First-principles data

Cl₄HgLi₂ (No. 227) by DD-r2SCANH with spin-orbit coupling → theoretical band gap 5.09 eV
N₄Si₂W (No. 194) by DFT-r2SCAN → theoretical band gap 2.46 eV
HfO₁₂W₆ (No. 148) by DFT-r2SCAN → theoretical band gap 0.00 eV
As₄GeLiSi₃ (No. 55) by DFT-HSE06 → theoretical band gap 1.22 eV
Ga₁₆SbY₇ (No. 8) by DFT-r2SCAN → theoretical band gap 0.00 eV
B₅V₂ (No. 12), spin-unpolarized by DFT-r2SCAN → theoretical band gap 0.00 eV
CrVO4-type O₄PV (No. 63) by DFT-HSE06 → theoretical band gap 3.18 eV
ordered Sn₀.₁Ge₀.₄Si₀.₅ (No. 82) by DFT-HSE06 → theoretical band gap 1.05 eV
MgO₄Tl₂ (No. 227) by DFT-HSE06 → theoretical band gap 1.70 eV
SrCdS2 (R-3m) by G0W0 with spin-orbit coupling → theoretical band gap 3.53 eV
Al₂HfP₂Se₂ (No. 164) by DFT-HSE06 → theoretical band gap 0.00 eV
BCu₁₂Hg₅InSn₅Te₂₄ (No. 1) by HSEsol → theoretical band gap 0.42 eV
defect chalcopyrite Al₂CdTe₄ by DFT-HSE06 → theoretical band gap 2.58 eV
AgAlBrI₃ (No. 62) by DFT-HSE06 → theoretical band gap 3.82 eV
TaS2Cl2 (C2/m) by r2SCAN+D4 → theoretical band gap 1.57 eV
Be₇HgPo₆Te₂ (No. 5) by DFT-r2SCAN → theoretical band gap 1.78 eV